r²SCAN gives MnMo$_4$Ta$_5$ (space group C2/m) a calculated density of 13.60 g/cm3, a decomposition energy ΔE$_d$ (compound minus competing phases) of 29 meV atom⁻¹, a cohesive energy (E$_{coh}$) of 6.71 eV per atom and a DOS at E$_F$ of 0.54 per eV per atom. r²SCAN predicts that Ge$_5$N$_2$NaSr$_5$ (space group Pmmn) has a calculated density of 4.38 g/cm3, a decomposition energy ΔE$_d$ (compound minus competing phases) of 18 meV atom⁻¹, a cohesive energy (E$_{coh}$) of 3.68 eV per atom and a DOS at E$_F$ of 0.26 per eV per atom. r²SCAN gives CaHf$_2$Ir$_3$ (space group P$\bar{3}$m1) a calculated density of 14.97 g/cm3, a decomposition energy ΔE$_d$ (compound minus competing phases) of 93 meV atom⁻¹, a cohesive energy (E$_{coh}$) of 6.81 eV per atom and a DOS at E$_F$ of 0.62 per eV per atom. r²SCAN gives AlTa$_3$ (space group Pm$\bar{3}$n) a calculated density of 13.64 g/cm3, a decomposition energy ΔE$_d$ (compound minus competing phases) of 75 meV atom⁻¹, a cohesive energy (E$_{coh}$) of 6.98 eV per atom and a DOS at E$_F$ of 1.34 per eV per atom. r²SCAN predicts that Bi$_2$ClLuO$_4$ (space group P4/mmm) has a calculated density of 8.76 g/cm3, a decomposition energy ΔE$_d$ (compound minus competing phases) of -56 meV atom⁻¹ and a cohesive energy (E$_{coh}$) of 4.90 eV per atom. GGA-PBEsol gives Fe$_7$Ge$_3$ (space group R$\bar{3}$m) a calculated density of 9.03 g/cm3, a decomposition energy ΔE$_d$ (compound minus competing phases) of 21 meV atom⁻¹ and a DOS at E$_F$ of 0.62 per eV per atom. r²SCAN predicts that In$_2$SSc$_2$ (space group R$\bar{3}$m) has a calculated density of 5.17 g/cm3, a decomposition energy ΔE$_d$ (compound minus competing phases) of 103 meV atom⁻¹, a cohesive energy (E$_{coh}$) of 4.19 eV per atom and a DOS at E$_F$ of 0.56 per eV per atom. r2SCAN+rVV10 predicts that TaNb3In2C2 (space group P3m1) has a calculated density of 9.49 g/cm3, a decomposition energy ΔE$_d$ (compound minus competing phases) of 11 meV atom⁻¹, a cohesive energy (E$_{coh}$) of 6.70 eV per atom and a DOS at E$_F$ of 0.41 per eV per atom. r²SCAN predicts that AlCo$_6$Sc$_{12}$ (space group Im$\bar{3}$) has a calculated density of 4.25 g/cm3, a decomposition energy ΔE$_d$ (compound minus competing phases) of 64 meV atom⁻¹, a cohesive energy (E$_{coh}$) of 4.42 eV per atom and a DOS at E$_F$ of 0.68 per eV per atom. r2SCAN+rVV10 gives Pd5GeSb (space group P63) a calculated density of 10.83 g/cm3, a decomposition energy ΔE$_d$ (compound minus competing phases) of 25 meV atom⁻¹, a cohesive energy (E$_{coh}$) of 4.61 eV per atom and a DOS at E$_F$ of 0.43 per eV per atom. r2SCAN+rVV10 predicts that InScY (space group P6$_3$/mmc) has a calculated density of 5.41 g/cm3, a decomposition energy ΔE$_d$ (compound minus competing phases) of 16 meV atom⁻¹, a cohesive energy (E$_{coh}$) of 4.22 eV per atom and a DOS at E$_F$ of 0.92 per eV per atom. In the lab, Fe3Si (Fm-3m) shows a density of 7.25 g/cm³ (D0_3, from lattice parameters). OFR2 gives gupeiite (Fe$_3$Si) a calculated density of 7.64 g/cm3 and a DOS at E$_F$ of 0.67 per eV per atom. r2SCAN+rVV10 gives Li$_2$PtSn$_2$ (space group I4$_1$/amd) a calculated density of 7.65 g/cm3, a decomposition energy ΔE$_d$ (compound minus competing phases) of -22 meV atom⁻¹, a cohesive energy (E$_{coh}$) of 3.83 eV per atom and a DOS at E$_F$ of 0.33 per eV per atom. r2SCAN+rVV10 predicts that B$_4$C$_{16}$N$_{16}$WZn (space group P$\bar{3}$m1) has a calculated density of 2.12 g/cm3, a decomposition energy ΔE$_d$ (compound minus competing phases) of 594 meV atom⁻¹ and a cohesive energy (E$_{coh}$) of 5.97 eV per atom. r²SCAN gives CuSc (space group Pnma) a calculated density of 5.11 g/cm3, a decomposition energy ΔE$_d$ (compound minus competing phases) of 26 meV atom⁻¹, a cohesive energy (E$_{coh}$) of 4.21 eV per atom and a DOS at E$_F$ of 0.76 per eV per atom. r²SCAN predicts that Ge$_5$Ir$_3$Sc$_2$ (space group Ibam) (spin polarization neglected) has a calculated density of 9.92 g/cm3, a cohesive energy (E$_{coh}$) of 5.50 eV per atom and a DOS at E$_F$ of 0.348 per eV per atom. r2SCAN+rVV10 predicts that Cd$_2$Se$_3$Zn (space group Imm2) has a calculated density of 5.56 g/cm3, a decomposition energy ΔE$_d$ (compound minus competing phases) of 8 meV atom⁻¹ and a cohesive energy (E$_{coh}$) of 2.83 eV per atom. Experimentally, B3Cr2 (Cmcm) has a density of 5.6 g/cm³ (theoretical density). GGA-PBEsol gives B$_3$Cr$_2$ (space group Cmcm) a calculated density of 5.93 g/cm3, a decomposition energy ΔE$_d$ (compound minus competing phases) of 31 meV atom⁻¹ and a DOS at E$_F$ of 0.65 per eV per atom. r2SCAN+rVV10 predicts that Ni$_7$PtSi$_8$ (space group P$\bar{1}$) has a calculated density of 7.04 g/cm3, a decomposition energy ΔE$_d$ (compound minus competing phases) of 6 meV atom⁻¹, a cohesive energy (E$_{coh}$) of 5.45 eV per atom and a DOS at E$_F$ of 0.26 per eV per atom. r²SCAN gives AgAu$_4$Sn (space group C2) a calculated density of 15.29 g/cm3, a decomposition energy ΔE$_d$ (compound minus competing phases) of 46 meV atom⁻¹, a cohesive energy (E$_{coh}$) of 3.34 eV per atom and a DOS at E$_F$ of 0.28 per eV per atom. As measured, EuO (Fm-3m) has a density of 8.25 g/cm³ (halite, calculated from molar volume). r²SCAN predicts that EuO (space group Fm$\bar{3}$m) has a calculated density of 8.68 g/cm3, a decomposition energy ΔE$_d$ (compound minus competing phases) of -105 meV atom⁻¹, a cohesive energy (E$_{coh}$) of 5.54 eV per atom and a DOS at E$_F$ of 0.47 per eV per atom. r2SCAN+rVV10 gives CuNb (space group Cmcm) a calculated density of 8.85 g/cm3, a decomposition energy ΔE$_d$ (compound minus competing phases) of 80 meV atom⁻¹, a cohesive energy (E$_{coh}$) of 5.39 eV per atom and a DOS at E$_F$ of 0.62 per eV per atom. Experiment gives SSeSi (phase not stated) a density of 2.63 g/cm³ (orthorhombic, shock-synthesised). r2SCAN+D4 gives SSeSi (space group Ima2) a calculated density of 2.87 g/cm3 and a decomposition energy ΔE$_d$ (compound minus competing phases) of 15 meV atom⁻¹. r²SCAN gives Au$_9$In$_2$La$_3$ (space group Immm) a calculated density of 12.76 g/cm3, a decomposition energy ΔE$_d$ (compound minus competing phases) of 43 meV atom⁻¹, a cohesive energy (E$_{coh}$) of 4.05 eV per atom and a DOS at E$_F$ of 0.44 per eV per atom.